DFT results

Cl6KLiMn (P312, no. 149) / HSE12s / calculated band gap 2.19 eV
BiCa8Sb5 (I-4, no. 82), point defect Al(Sb) (site 1 of 2), 1-in-10 replacement / PET-OMAD-S (machine-learned potential) / ΔE_sub 2.27 eV
Ta2IrCo2 (P4/mbm) / SCAN+rVV10 / average DOS within approximately ±0.4 eV of the Fermi level 0.810 states/eV per atom
Ag2AlY4Zn (R-3m, no. 166) / HISS / average DOS within approximately ±0.2 eV of the Fermi level 0.484 states/eV per atom
Hf2S4Se2Ta (P-3m1, no. 164) / rVV10 / E_form -1.36 eV atom⁻¹
AlNi7 (Fm-3m, no. 225), point defect B(i)×, 32 atoms/cell / optPBE-vdW / average DOS within approximately ±0.4 eV of the Fermi level 1.272 states/eV per atom / DOS spin polarization near E_F -26.26 % / max. atomic spin moment m_s 0.358 μ_B
barytocalcite BaC2CaO6, (010)-oriented surface, 5.2 Å thick / r²SCAN+D3(BJ)-ATM / calculated band gap 4.58 eV
Ca2Cu9Sc (C2/m, no. 12), (100)-oriented surface, 8.2 Å thick / MACE-MPA-0 (machine-learned potential) / γ_surf 0.90 J m⁻²